According to HSE06 on r2SCAN geometries, a Ga atom (bonded to 4 O at 1.82 to 1.89 Å) in amorphous In-Ga-Zn-O (In:Ga:Zn = 4:2:3) (defect-free, quenched sample 4) (remark: such values missed their lab check; a learned potential made the glass) has a gallium-71 quadrupolar coupling C_Q of 10.6 MHz.

According to ωB97M-V//r2SCAN+rVV10, SF6 on the clean bixbyite Y2O3(111) surface (coverage 0.52 per nm², reacted: split into SF4 (on Y) and 2 × F (on Y), 2 S-F bonds opened) (remark: not checked against measurements; other products may be lower) has a reactive adsorption energy from the gas (negative if exothermic) of -1.38 eV.

At the r2SCAN+rVV10 on rev-vdW-DF2 geometries level, an ordered monolayer of the carboxylic acid C9H18O2 (R-COOH → RCOO* + ½ H2, R = octyl) on bare Mo(110) (4.09 molecules per nm², 2 per cell) (remark: this kind of calculation missed its lab check; such changes were mostly too negative; a carboxylate has bent over, and binds through its carbon too) shows a ΔΦ of -0.85 eV.

At the DFT (PBEsol) level, a cluster of 3 Ni atoms on the bare AlN(10-10) surface (lowest form found, unreacted with the surface) (remark: the same calculation in r2SCAN+rVV10 missed its lab check; a cluster changed between flat and heaped in this method; the heaped form may be barely stable, or a saddle) shows a binding energy per atom relative to isolated adatoms (positive = bound) of 0.76 eV, an adatom detachment energy (one atom, final state an isolated adatom) of 1.18 eV, an energy per atom relative to the bulk metal of 1.36 eV and a per-atom atomisation energy of the adsorbed cluster into gas-phase atoms, leaving the clean slab of 4.10 eV.

At the DFT (r2SCAN) level, Zn-site-doped ZnO (P63mc, [Zr]/([Zr]+[Zn]) = 6.25%, N_Zr = 2.6×10²¹ cm⁻³) (periodic array of neutral dopants, at the undoped r2SCAN lattice, no spin-orbit coupling) (remark: the same calculation in HSE06 missed its lab check) shows a Burstein–Moss shift of the undoped host at the same electron concentration in the rigid-band approximation of 2.746 eV, an optical effective mass of the undoped host in the rigid-band approximation at the same electron concentration of 0.706 m0 and an unscreened plasma frequency ħω_p (rigid-band model of the undoped host, same electron density) of 3.22 eV.

According to optB88-vdW//rev-vdW-DF2, the reaction Pt(MeCp)(CH3)3* → Pt(MeCp)(CH2)(CH3)2* + H* on Pt(111) (remark: this method puts whole depositions too far uphill) has a surface reaction energy ΔE, each adsorbate in its own cell of -1.38 eV.

According to r2SCAN+rVV10, an inhibitor layer of 1,3-dimethylimidazol-2-ylidene (bound by IMe → C5H7N2* + ½ H2) on bare (100) face of TiN (1.78 nm² cell, 0.6 molecules per nm²) has an average C-Ti distance in the surface bonds of 2.23 Å, a mean net Bader charge of the largest adsorbed fragment per molecule of -0.56 e and a dipole moment change per cell with respect to the uninhibited surface (positive end outward = positive) of 0.34 e Å.

At the CCSD(T)//ωB97X-D3(BJ) level, the gas-phase dissociative ionization e⁻ + YHEt2 → YEt2 + H⁺ + 2 e⁻ (remark: not checked against measurements) shows a thermochemical threshold Eth(0 K) of 16.74 eV.

According to HSE06 on r2SCAN geometries, an In atom (bonded to 6 O; 2.94 Å from the defect) at interstitial H (charge +1; as a hydroxyl; nearest metals In at 2.9 Å, In at 2.9 Å, In at 2.9 Å, In at 3.1 Å and In at 3.1 Å) in amorphous-phase In2O3 (remark: such values missed their lab check, which had only other elements; a learned potential made the glass) has a ¹¹⁵In C_Q of -258 MHz.

According to DFT (r2SCAN), the Ta-terminated rock-salt TaN(111) / MnP-type NiSi(010) junction (listed from the bottom up, matched at 10:3 surface cells, strained by up to 1.7%, each crystal's close-packed rows turned from the last one's by 7°) (remark: an idealized interface; a lower structure may exist) has a net Bader charge per unit area on the bottom TaN layer of 5.6 e/nm² and a Bader net charge per unit area, upper NiSi of -5.6 e/nm².

According to r2SCAN-D4//ωB97X-D3(BJ), the gas-phase dissociative ionization e⁻ + SnCp(OH) → Sn(OH) + Cp⁺ + 2 e⁻ (remark: not checked against measurements) has a thermochemical threshold Eth(0 K) of 10.80 eV.

At the DFT (r2SCAN) level, an In atom (bonded to 6 O; 3.37 Å from the defect) at an O vacancy holding two H (charge +2; as one H on metal and a hydroxyl; the missing O was bonded to 3 In and 1 Zn; nearest metals In at 1.8 Å, Zn at 2.0 Å, In at 2.4 Å, In at 2.6 Å and Ga at 3.5 Å) in amorphous InGaZnO4 (remark: such values missed their lab check, which had only other elements; a learned potential made the glass; includes a lasting rearrangement of the glass) shows a ¹¹⁵In C_Q of -237 MHz and a quadrupolar asymmetry parameter ηQ of 0.22.

At the r2SCAN+rVV10//rev-vdW-DF2 level, the elementary step CH2CHCO* + * → CHCHCO* + H* on Co(0001) (remark: the same calculation in rev-vdW-DF2 missed its lab check) shows an activation energy (Ea) relative to the adsorbed reactant state of 0.55 eV.

According to DD-r2SCAN, Na_{Mg}-V_{Mg} in MgO (Fm-3m) (in its lowest form at each charge) (remark: the supercell may bias an open shell's anisotropy; not checked against measurements) has an algebraically smallest eigenvalue of Pij, the elastic dipole tensor, in the -1 charge state with EF at the valence-band edge (positive if the crystal expands) of 7.4 eV, a P2 (principal elastic dipole components ordered P1 ≤ P2 ≤ P3, positive = expansive), q = -1, EF = E_VBM of 9.4 eV and a largest principal elastic dipole component, q = -1, Fermi level referenced to and set at the VBM (positive sign for lattice dilation) of 10.1 eV.

At the binary-encounter-Bethe (BEB) theory on Hartree-Fock orbitals with an ωB97M-V threshold level, gaseous MnOF2 (name: difluorooxomanganese) (remark: not checked against measurements; its ionization threshold is unsure; Hartree-Fock's electronic state may differ from DFT's) shows a total electron impact ionisation cross-section at 100 eV of 5.61 Å², a total electron impact ionisation cross-section at 200 eV of 5.36 Å², a total electron impact ionisation cross-section at 500 eV of 3.68 Å² and a total electron impact ionisation cross-section at 1000 eV of 2.39 Å².

At the ωB97M-V/SMD//B3LYP-D4 with no outer waters and a literature proton hydration energy level, the ionization of neutral VOF2(OH)(H2O)2 in water yielding the VO2F2⁻ anion, H⁺ and 2 H2O (remark: this method missed its lab check; the method's mean absolute error on like measurements is 4.1 log units) shows a pK_a at 25 °C of -6.4 and a standard reaction free energy ΔG° at 25 °C of -36.6 kJ/mol.